Task: estimate the GGA-PBEsol result for orthorhombic disodium trisulfide (Cmc2₁, No. 36).
Answer: lattice constant a 6.822 Å, lattice constant b 9.013 Å, c lattice constant 6.675 Å, crystallographic density Dx 2.301 g/cc, ⟨dNN⟩ 2.416 Å and mean separation ⟨d⟩ between sodium and its 8 closest neighbors 2.990 Å